First-principles data

Crystal	Symmetry	Case	Theory	Result
Cs2NaMnH6	P-3m1	-	r2SCAN	largest local spin magnetic moment μ_spin 1.724 μB
VTeI	P21/m	sheet, 1 layer	PBEsol+SOC	largest local spin magnetic moment μ_spin 1.984 μB; maximum magnitude of the site-projected orbital moment 0.009 μB